Simulation summary

The ligand transfer F* + AlCl(CH3)2 → Cl* + AlF(CH3)2, which hands Cl to the added Al atom (originally bonded to 5 F) on α-AlF3(01-12) with one extra AlF3 formula unit (1.92 nm² cell) was studied in transition-state theory on ωB97M-V//r2SCAN+rVV10 (remark: r2SCAN+rVV10 missed its lab check on barriers; a higher saddle may lie on the way; a more strongly bound state lies off this path; the barrier may be largely the molecule's release from another site; the products lie above the transition state), where its log10 of the rate constant (s⁻¹) from the adsorbed state at 150 °C equals -7.5, its log10 of the rate constant (s⁻¹) from the adsorbed state at 250 °C equals -3.4 and its log10 of the rate constant (s⁻¹) from the adsorbed state at 350 °C equals -0.5.
Within transition-state theory on RPBE//r2SCAN+rVV10, the reaction H* + H* → H2(g) (recombinative desorption) at the two atoms of one dimer (Ga-H and As-H) on otherwise clean GaAs(001)-c(4×4)α (the dimer is the middle one of its block, 1.28 nm² cell) (remark: r2SCAN+rVV10 missed its lab check on barriers; the surface rearranged as it relaxed) is found to have a log10 k (k in s⁻¹) at 400 °C of 4.6, a log10 k (k in s⁻¹) at 550 °C of 6.2 and a log10 k (k in s⁻¹) at 700 °C of 7.2.
The reaction Sb (adatom) + Ge (top layer) → Sb (top layer) + Ge (adatom) (an adatom's exchange into the top layer) on clean Si(001)-(2×1) capped with a single atomic layer of Ge (2.36 nm² cell) was studied in transition-state theory on HSE06-D3(BJ)//r2SCAN+rVV10 (remark: not checked against measurements), where its log10 k (k in s⁻¹) at 400 °C equals 6.9, its log10 k (k in s⁻¹) at 600 °C equals 8.3, its log10 k (k in s⁻¹) at 800 °C equals 9.1 and its log10 k (k in s⁻¹) at 1000 °C equals 9.7.
The reaction Ga (adatom) + Ge (top layer) → Ga (top layer) + Ge (adatom) (an adatom's exchange into the top layer) on 2×1-reconstructed clean Ge(001) (2.56 nm² cell) was studied in transition-state theory on RPBE//r2SCAN+rVV10 (remark: not checked against measurements), where its log10 k (k in s⁻¹) at 300 °C equals 6.4, its log10 k (k in s⁻¹) at 400 °C equals 7.4 and its log10 k (k in s⁻¹) at 500 °C equals 8.1.
Within transition-state theory on rev-vdW-DF2//r2SCAN+rVV10, the etch step (*O)(*Si)(*SiH)SiF + HF(g) + H2O(g) → (*O)(*Si)SiF2 + *SiH2 + H2O(g) (HF breaking the Si-Si dimer bond, with H2O as the proton's relay; O inserted in one of its back bonds) on Si(100)-(2×1):H with one H on each dimer atom (1.18 nm² cell) (remark: r2SCAN+rVV10 missed its lab check on barriers) is found to have a log10 of the rate constant (s⁻¹) from the adsorbed state at 25 °C of -6.0, a log10 of the rate constant (s⁻¹) from the adsorbed state at 250 °C of 1.2 and a log10 of the rate constant (s⁻¹) from the adsorbed state at 600 °C of 5.0.
The reaction N-SiH(NMe2)2* + N2H4 → N-SiH(NMe2)(NHNH2)* + HNMe2 (co-reactant's ligand exchange; following N-H* + SiH(NMe2)3 → N-SiH(NMe2)2* + HNMe2; the grafted Si is bonded to one NH of the surface) on β-Si3N4(0001) with 6.0 NH2 and 6.0 NH per nm² (1.50 nm² cell) was studied in transition-state theory on ωB97M-V//r2SCAN+rVV10 (remark: r2SCAN+rVV10 missed its lab check on barriers; a higher saddle may lie on the way), where its log10 of the rate constant in s⁻¹ from the adsorbed state at 300 °C equals -2.7 and its log10 of the rate constant in s⁻¹ from the adsorbed state at 400 °C equals -0.5.
Within transition-state theory on r2SCAN+rVV10, the reaction CH3* + H* → CH4(g) (recombinative desorption) at an atom of a step's edge and the lower terrace's nearest (C-CH3 and Si-H) on stepped (0001) surface of 4H-SiC (bilayer step height), all other surface sites capped by H (2.62 nm² cell) (remark: this method missed its lab check on barriers; a state with two lone dangling bonds may have a lower, spin-polarized form) is found to have a log10 k (k in s⁻¹) at 1100 °C of 4.4, a log10 k (k in s⁻¹) at 1350 °C of 6.2 and a log10 k (k in s⁻¹) at 1600 °C of 7.6.
Within transition-state theory on ωB97M-V//r2SCAN+rVV10 with a CCSD(T) cluster correction, the reaction O-H* + SiMe3(OEt) → O-SiMe3* + EtOH (first ligand exchange) on a-SiO2 surface, OH coverage 4.1 nm⁻² (1.45 nm² cell) (remark: r2SCAN+rVV10 missed its lab check on barriers; one patch of a glass that a learned potential made) is found to have a log10 of the rate constant in s⁻¹ from the adsorbed state at 100 °C of -6.4, a log10 of the rate constant in s⁻¹ from the adsorbed state at 200 °C of -2.6, a log10 of the rate constant in s⁻¹ from the adsorbed state at 300 °C of -0.1 and a log10 of the rate constant in s⁻¹ from the adsorbed state at 400 °C of 1.6.
The reaction H* + H* → H2(g) (recombinative desorption) at the two atoms of one dimer (Si-H and Si-H) on Si(001)-(2×1)-H surface, one Ge atom located just below the surface reaction site (2.36 nm² cell) was studied in transition-state theory on ωB97M-V//r2SCAN+rVV10 with a CCSD(T) cluster correction (remark: r2SCAN+rVV10 missed its lab check on barriers), where its log10 k (k in s⁻¹) at 400 °C equals -8.0, its log10 k (k in s⁻¹) at 600 °C equals -3.1, its log10 k (k in s⁻¹) at 800 °C equals 0.0 and its log10 k (k in s⁻¹) at 1000 °C equals 2.1.
Within transition-state theory on HSE06-D3(BJ)//r2SCAN+rVV10, the reaction O-H* + Al(OiPr)3 → O-Al(OiPr)2* + iPrOH (first ligand exchange) on α-Al2O3(0001), hydroxylated, 15.3 bridging OH groups/nm² (1.37 nm² cell) (remark: r2SCAN+rVV10 missed its lab check on barriers; the products lie above the transition state) is found to have a log10 of the rate constant in s⁻¹ from the adsorbed state at 100 °C of 8.8, a log10 of the rate constant in s⁻¹ from the adsorbed state at 200 °C of 9.6, a log10 of the rate constant in s⁻¹ from the adsorbed state at 300 °C of 10.2 and a log10 of the rate constant in s⁻¹ from the adsorbed state at 400 °C of 10.6.
Within transition-state theory on RPBE//r2SCAN+rVV10, the reaction O-SiH2I* + H2O → O-SiH2(OH)* + HI (co-reactant's ligand exchange; following O-H* + SiH2I2 → O-SiH2I* + HI; the grafted Si is bonded to one O of the surface) on a-InGaZnO4 surface, OH coverage 6.9 nm⁻² (1.16 nm² cell) (remark: r2SCAN+rVV10 missed its lab check on barriers; a higher saddle may lie on the way; a lower path may exist; one patch of a glass that a learned potential made; the products lie above the transition state) is found to have a log10 of the rate constant in s⁻¹ from an intermediate at 400 °C of 9.3.
Within transition-state theory on rev-vdW-DF2//r2SCAN+rVV10, the reaction O-H* + SnMe(NMe2)3 → O-SnMe(NMe2)2* + HNMe2 (first ligand exchange) on hydroxylated wurtzite ZnO(0001) (5.6 bridging OH nm⁻²) (1.08 nm² cell) (remark: r2SCAN+rVV10 missed its lab check on barriers; the polar slab has an unscreened field) is found to have a log10 of the rate constant in s⁻¹ from the adsorbed state at 100 °C of 10.2, a log10 of the rate constant in s⁻¹ from the adsorbed state at 200 °C of 10.7, a log10 of the rate constant in s⁻¹ from the adsorbed state at 300 °C of 11.0 and a log10 of the rate constant in s⁻¹ from the adsorbed state at 400 °C of 11.3.
The reaction Cl* + H* → HCl(g) (recombinative desorption) at the two atoms of one dimer (Si-Cl and Sn-H) on otherwise adsorbate-free Si(001)-(2×1) (2.36 nm² cell) was studied in transition-state theory on HSE06-D3(BJ)//r2SCAN+rVV10 (remark: r2SCAN+rVV10 missed its lab check on barriers; the products lie above the transition state), where its log10 k (k in s⁻¹) at 400 °C equals -0.4, its log10 k (k in s⁻¹) at 600 °C equals 2.7, its log10 k (k in s⁻¹) at 800 °C equals 4.7 and its log10 k (k in s⁻¹) at 1000 °C equals 6.0.
Within transition-state theory on r2SCAN+rVV10, the etch step *TaCl3 + *Cl → TaCl4(g) (the Ta is an adatom, and takes Cl from the terrace) on Ta(110) with 0.8 Cl/nm² on the terrace (1.23 nm² cell) (remark: not checked against measurements; a higher saddle may lie on the way; its electronic state is in doubt; the products lie above the transition state) is found to have a log10 k for crossing the barrier at 25 °C (k in s⁻¹) of -0.6, a log10 k for crossing the barrier at 250 °C (k in s⁻¹) of 5.2 and a log10 k for crossing the barrier at 600 °C (k in s⁻¹) of 8.3.
The reaction Et* → CH2=CH2* + H* (ligand's decomposition on a metal; following C2H6 → Et* + H) on adsorbate-free Cu(111) (0.88 nm² cell) was studied in transition-state theory on rev-vdW-DF2//r2SCAN+rVV10, where its log10 k (k in s⁻¹) at 100 °C equals 4.4, its log10 k (k in s⁻¹) at 200 °C equals 6.1, its log10 k (k in s⁻¹) at 300 °C equals 7.3 and its log10 k (k in s⁻¹) at 400 °C equals 8.2.
Within transition-state theory on rev-vdW-DF2//r2SCAN+rVV10, the etch step *AuCl + *Cl → AuCl2(g) (the Au is an adatom, and takes Cl from the terrace) on Au(111) with 3.4 Cl/nm² on the terrace (1.16 nm² cell) (remark: not checked against measurements; the products lie above the transition state; the saddle may be that of another motion) is found to have a log10 k for crossing the barrier at 25 °C (k in s⁻¹) of 10.7, a log10 k for crossing the barrier at 250 °C (k in s⁻¹) of 11.4 and a log10 k for crossing the barrier at 600 °C (k in s⁻¹) of 11.8.